crystal	symmetry	system	lab value	functional	remark	result
Li$_4$Ca$_4$Si$_2$S$_5$	P-3m1, #164	-	-	r2SCAN	-	volume 19.9 Å³ per atom
K3Co5O10	C2221	(110) surface	-	r2SCAN+U+rVV10	-	surface energy 1.45 J/m²
NiBe (310) surface	Pm-3m, #221	-	-	r2SCAN	-	surface energy 2.79 J/m²
Cr$_2$GeO$_5$	C2/c, #15	-	-	r2SCAN	-	energy of formation -2.15 eV per atom
BaIn2Al2	I4/mmm	-	-	r2SCAN+rVV10	-	density 5.32 g/cm³; cohesive energy 3.40 eV/atom; states at Fermi level 0.199 per eV per atom
La2TiVO6	P21/c	neutral O vacancy, O-rich	-	r2SCAN	-	defect formation energy 6.22 eV
KLiWO$_4$	Cc, #9	-	-	r2SCAN	-	bulk modulus 19 GPa
1T-HfS$_2$	P-3m1, #164	-	bulk modulus = 31.9 GPa	r2SCAN+D4	-	bulk modulus 34 GPa
CuTa$_{12}$Mo$_{11}$O$_{48}$	C2, #5	-	-	PBE0	-	energy of formation -2.39 eV per atom
K$_2$Ge(PO$_4$)$_2$	P-3, #147	-	-	r2SCAN+rVV10	-	net moment 0.00 μB per atom
W$_4$CoSi	P4/nbm, #125	-	-	r2SCAN	-	net moment 0.00 μB per atom
RbPaAs$_2$	R-3m, #166	-	-	r2SCAN	-	energy of formation -1.01 eV per atom
Mg$_6$SiO$_8$	Fm-3m, #225	-	-	r2SCAN	-	energy of formation -2.98 eV per atom
CuZn$_2$AlS$_4$	I-42m, #121	slab: large	-	RPBE	-	adsorption energy of CO by RPBE -0.63 eV
KAgSe	P6$_3$/mmc, #194	V$_{\mathrm{Ag}}^{0}$ center	-	r2SCAN	-	change of the net moment by a vacancy 0.00 μB
RbSr$_3$Ge$_2$Ta$_2$O$_{12}$	Pn-3m, #224	-	-	r2SCAN	-	density 7.21 g/cm³; cohesive energy 5.88 eV/atom; states at Fermi level 0.226 per eV per atom
SrCoN	P4$_2$/mmc, #131	-	-	r2SCAN	-	net moment 0.00 μB per atom
Cu$_2$Ti$_6$O$_{13}$ (110) surface	C2/m, #12	on: cation	-	r2SCAN	-	adsorption energy of H2O on a metal or metalloid ion -0.94 eV; adsorption energy of NH3 on a metal or metalloid ion -1.17 eV; adsorption energy of H2O on a metal or metalloid ion less that of NH3 0.22 eV
RbKNaBiTe$_3$	P2$_1$3, #198	-	-	r2SCAN+rVV10	-	energy of formation -0.90 eV per atom
InGa$_3$Sb$_4$ (100) surface	P-43m, #215	-	-	r2SCAN+rVV10	-	surface energy 0.77 J/m²
Si3CO4	Cmcm	(100) surface	-	r2SCAN	-	ionization potential 6.35 eV
Gd$_2$RuO$_6$ (10-10) surface	P-3, #147	-	-	r2SCAN	-	surface energy 1.02 J/m²
Sr$_2$ZnO$_3$ (100) surface	C2/c, #15	-	-	r2SCAN	-	surface energy 0.89 J/m²
LiPr4AgO8	Cmmm	-	-	r2SCAN	4f moments left out	net moment 0.00 μB per atom